First-principles data

Calculations on a Si dangling bond (backed by two Si and one O) near the interface of HfO2/SiO2 on Si(001) (0.6 Å into the Si from interface 1, the upper (001) face of Si against SiO2, total charge 0, reaction: Si• + NH3 → Si-NH2 + H) with RPBE (remark: one path at one site in one model; the bonds that change differ from those named; the released atom ends up bonded, not free; may include a change elsewhere in the stack; the products have a lower arrangement; not checked against measurements) yield a final-state energy relative to the isolated neutral dangling bond and gas-phase NH₃ of 0.49 eV.
Calculations on a Si dangling bond (backed by one Ge, one O and one Si) near the interface of HfO₂/SiO₂ on Si₀.₇₅Ge₀.₂₅(001) strained to Si (0.6 Å into the Si0.75Ge0.25 from interface 1, the upper (001) face of Si0.75Ge0.25 against SiO2, total charge 0, reaction: Si• + NH3 → Si-NH2 + H) with r²SCAN+rVV10 (remark: one path at one site in one model; the bonds that change differ from those named; the released atom ends up bonded, not free; the products have a lower arrangement; not checked against measurements) yield a final-state energy relative to the isolated neutral dangling bond and gas-phase NH₃ of -0.19 eV.
Calculations on a Si dangling bond (backed by three Si, a model of the Pb1 centre) near the interface of Si₄O₅N₂/Si(001) interface (1.0 Å into the Si from interface 2, total charge 0, reaction: Si• + NH3 → Si-NH2 + H) with HISS (remark: one path at one site in one model; the bonds that change differ from those named; the released atom ends up bonded, not free; not checked against measurements) yield a final-state energy relative to the isolated neutral dangling bond and gas-phase NH₃ of 0.64 eV.